Calculated properties

Task: estimate the r2SCAN+rVV10 result for the etch step (*N)2(*NH)Si(NH2) + HF(g) → (*N)(*NH)SiF(NH2) + *NH (HF breaking the Si-N back bond (to *N), with a neighbouring group of the surface as the proton's relay) on a-Si3N4 with 4.3 NH2/nm² and 4.3 NH/nm² (Si center with Si-N distances of 1.71, 1.71, 1.81 and 1.85 Å before reaction, 1.85 Å bond cleaved, 1.16 nm² simulation cell) (remark: one patch of a glass that a learned potential made; one site of one small amorphous model; the surface is metastable, as it has a lower form).
Answer: energy of the highest occupied state of the initial slab, referenced to vacuum -4.52 eV and lowest unoccupied level of the slab relative to the vacuum level before reaction -0.78 eV

Task: estimate the r²SCAN result for an O atom (bonded to 2 In and 2 Zn; 3.69 Å from the defect) at an O vacancy holding two H (charge 0; as one H on metal and a hydroxyl; the missing O was bonded to 2 In and 1 Ga; nearest metals Ga at 1.9 Å, In at 2.3 Å, In at 2.5 Å, Zn at 3.2 Å and Zn at 3.8 Å) in amorphous In-Ga-Zn oxide (In:Ga:Zn = 5:1:6) (remark: not checked against measurements; a learned potential made the glass; it may ionize in a larger cell; with the core hole its sign may differ).
Answer: O 1s binding energy shift in the initial-state approximation, relative to the O mean in the pristine film -0.02 eV and initial-state oxygen 1s core-electron binding energy minus that of the same atom without the defect 0.10 eV

Task: estimate the DD-r2SCAN result for the lanthanum–nitrogen complex (LaHf–NO) in hafnon (hafnium silicate) (energetically preferred configuration in each charge state) (remark: the pair may not be bound; the supercell may bias an open shell's anisotropy; not checked against measurements).
Answer: change in formation energy per unit tensile biaxial strain in the (001) plane for charge state -1 with the Fermi level at the valence band maximum -428 meV/%, strain sensitivity of the defect formation energy under [100] uniaxial tensile stress, signed minimum over orientations (q = -1, Fermi level at VBM) -221 meV/% and upper limit over orientations of the formation energy vs. tensile strain slope, uniaxial stress along [100], charge -1, Fermi energy at the valence band edge -185 meV/%

Q: What does LC-ωPBE-D3(BJ)/SMD//B3LYP-D4 give for the aqueous reaction of HF with GeF3-NH2 (a model cluster for the oxidised surface of germanium nitride) that breaks the Ge–N bond (3 additional explicit water molecules, 1 M etchant, associative mechanism) (remark: this method missed its lab check)?
A: The free energy of the fourth TS referenced to the isolated reactants, Ge-N breaking, 3 H transferred, T = 25 °C is -2.3 kJ mol⁻¹ and the ΔG of the product complex vs. separated reactants (25 °C) is -93.2 kJ mol⁻¹.